At the PBEsol level, ScPdCuNi3 [R3m, #160] shows a bulk modulus B_0 of 179 GPa.